First-principles data

r2SCAN shifted to the HSE06 gap gives pyrochlore Tb2Ru2O7 (remark: 4f levels left out) a n(0) of 2.58, an ε_inf of 6.67, an index of refraction at 589 nm of 2.94, a direct absorption edge (α = 1 μm⁻¹) of 1.85 eV, a computed onset–gap separation (E_onset − E_gap) of 0.28 eV and a direct absorption edge (α = 10 μm⁻¹) of 2.03 eV.
r2SCAN shifted to the HSE06 gap predicts that TbScGe2O7 (C2, No. 5) has a n(0) of 1.81, an ε_inf of 3.27, an index of refraction at 589 nm of 1.83, a long-wavelength refractive-index anisotropy of 0.044, a Δn at 589 nm of 0.046 and a Vd of 49.
r2SCAN+U shifted to the HSE06 gap predicts that CaMnO2 (Fd-3m, No. 227) has a n(0) of 1.94, an ε_inf of 3.75, an index of refraction at 589 nm of 1.97, a Vd of 35, a direct absorption edge (α = 1 μm⁻¹) of 4.48 eV and a computed onset–gap separation (E_onset − E_gap) of 0.58 eV.
r2SCAN+U shifted to the HSE06 gap predicts that CaCr2F10 (C2) has a n(0) of 1.55, an ε_inf of 2.40, an index of refraction at 589 nm of 1.57, a long-wavelength refractive-index anisotropy of 0.163, a Δn at 589 nm of 0.181 and a Vd of 32.
r2SCAN+rVV10 shifted to the HSE06 gap gives C22H20N4O6 (P-1) a n(0) of 1.84, an ε_inf of 3.40, an index of refraction at 589 nm of 1.94, a long-wavelength refractive-index anisotropy of 0.674, a Δn at 589 nm of 0.855 and a direct absorption edge (α = 1 μm⁻¹) of 3.45 eV.
r2SCAN+U+rVV10 shifted to the HSE06 gap gives VBr3 (P-1, No. 2) a n(0) of 2.12, an ε_inf of 4.50, an index of refraction at 589 nm of 2.27, a long-wavelength refractive-index anisotropy of 0.205, a Δn at 589 nm of 0.304 and a direct absorption edge (α = 1 μm⁻¹) of 2.47 eV.
r2SCAN+U shifted to the HSE06 gap predicts that Li5Ni4MnO10 (P-1, No. 2) has a n(0) of 2.40, an ε_inf of 5.74, an index of refraction at 589 nm of 2.85, a long-wavelength refractive-index anisotropy of 0.298, a Δn at 589 nm of 0.413 and a direct absorption edge (α = 1 μm⁻¹) of 2.14 eV.
r2SCAN+rVV10 shifted to the HSE06 gap predicts that K4SnTe2Se2 (Pnma, No. 62) has a n(0) of 2.14, an ε_inf of 4.60, an index of refraction at 589 nm of 2.34, a long-wavelength refractive-index anisotropy of 0.070, a Δn at 589 nm of 0.164 and a direct absorption edge (α = 1 μm⁻¹) of 2.48 eV.
r2SCAN shifted to the HSE06 gap predicts that KTcF5 (C2/c) has a n(0) of 1.48, an ε_inf of 2.20, an index of refraction at 589 nm of 1.50, a long-wavelength refractive-index anisotropy of 0.047, a Δn at 589 nm of 0.044 and a Vd of 39.
r2SCAN+U shifted to the HSE06 gap gives Ac2TiVO6 (P2_1/c, No. 14) a n(0) of 2.56, an ε_inf of 6.54, an index of refraction at 589 nm of 3.94, a long-wavelength refractive-index anisotropy of 0.048, a Δn at 589 nm of 1.699 and a direct absorption edge (α = 1 μm⁻¹) of 1.88 eV.
r2SCAN+rVV10 shifted to the HSE06 gap gives Mg3MnSe4 (Pmn2_1, No. 31) a n(0) of 2.14, an ε_inf of 4.58, an index of refraction at 589 nm of 2.23, a long-wavelength refractive-index anisotropy of 0.020, a Δn at 589 nm of 0.027 and a Vd of 17.
r2SCAN+rVV10 shifted to the HSE06 gap predicts that C24H34Cl2N4NiO4P2S4 (P-1) has a n(0) of 1.70, an ε_inf of 2.88, an index of refraction at 589 nm of 1.72, a long-wavelength refractive-index anisotropy of 0.234, a Δn at 589 nm of 0.256 and a Vd of 36.